| Crystal | Space group | System | Method | Result |
|---|---|---|---|---|
| orthorhombic CN<sub>2</sub>NbTa<sub>2</sub> | Amm2, no. 38 | (010)-oriented surface, thickness t = 9.2 Å | DFT-PBE | density of states within about 0.2 eV of the Fermi level 0.486 states/eV per atom |
| tiemannite (mercury selenide) | - | (110)-oriented surface, thickness t = 15.5 Å | MACE-MPA-0 (machine-learned potential) | surface energy 0.13 J/m2 |